{"formula": "NiAs-type NiSb", "xc": "DFT (r2SCAN)", "density [g/cc]": 8.75, "ΔE vs. competing phases [meV/atom]": -76, "atomisation energy per atom [eV per atom]": 3.85, "Fermi-level density of states [per eV per atom]": 0.43, "lab value": "density 8.23 g/cm³ (breithauptite, specific gravity)"}
{"formula": "TiC₂O₆", "sg": "R3̄", "xc": "hybrid DFT (HSE06)", "theoretical minimum direct band gap [eV]": 4.22}
{"formula": "Ruddlesden-Popper Zn₂K₃F₇", "xc": "r²SCAN+rVV10", "ΔH_f [eV per atom]": -2.90}
{"formula": "NiCs₂O₂", "sg": "I4/mmm", "xc": "DFT (r2SCAN)", "shear elastic modulus [GPa]": 10, "Young's modulus [GPa]": 27}
{"formula": "ThInO", "sg": "P4/nmm", "xc": "hybrid DFT (HSE06)", "theoretical E_gap [eV]": 0.00}
{"formula": "trirutile-type Li₂GeF₆", "xc": "DFT (r2SCAN)", "Fröhlich polaron coupling constant α_e of conduction-band electrons": 4.19, "electron Fröhlich polaron binding energy E_pol [meV]": 307.2, "electron large-polaron effective mass [m_e]": 2.303, "Fröhlich α_h": 8.78, "clamped-ion dielectric constant ε_∞ for polaron modeling": 2.06, "static dielectric constant used in the polaron calculation": 6.1}
{"formula": "ordered Mg₀.₇₅Cd₀.₂₅S", "sg": "P4̄3m", "case": "Cr on the Mg site (CrMg)", "xc": "r²SCAN, against HSE06's band edges", "E_C − E_D [eV]": 2.11, "depth of the deepest energy level introduced by chromium [eV]": 1.66, "acceptor transition level relative to the valence band maximum [eV]": 3.26}
{"formula": "gersdorffite (NiAsS)", "sg": "P2₁3", "xc": "DFT (r2SCAN)", "remark": "the magnetic order is undecided", "largest local moment [Bohr magnetons]": 0.17, "μ_0M_s [T]": 0.05, "magnitude of the spin polarization at the Fermi level [%]": 39, "energy by which FM order is favored over the best competing order [meV per magnetic atom]": 1}
{"formula": "Cu₄Li₂S₃", "sg": "C2/m", "xc": "hybrid DFT (HSE06)", "theoretical E_gap [eV]": 0.95}
{"formula": "GaBe₂CuSe₄", "sg": "I4̄2m", "xc": "r²SCAN+rVV10", "magnetic moment [μB per atom]": 0.00}
{"formula": "Cu₂SiTe₃", "sg": "Cc", "xc": "r²SCAN+rVV10", "density [g/cc]": 5.82, "ΔE vs. competing phases [meV/atom]": 21, "atomisation energy per atom [eV per atom]": 3.52, "lab value": "Cu2SiTe3 (phase not stated): density 5.47 g/cm³"}
{"formula": "SnGa₂MgN₄", "sg": "I4̄2m", "xc": "hybrid DFT (HSE06)", "theoretical minimum direct band gap [eV]": 2.44, "density [g/cc]": 5.61, "ΔE vs. competing phases [meV/atom]": 46}